[DFT-r2SCAN] CdK2O4Si (Pca21): magnetization M = 0.00 μB/atom